Formula; Symmetry; Method; Remark; ρ [g/cm³]
rhombohedral CaAg2C2O6; R-3, rhombohedral; DFT (r2SCAN); elastically unstable; 4.54
monoclinic NiSr2F8; C2/m, monoclinic; r2SCAN+U; elastically unstable; 4.01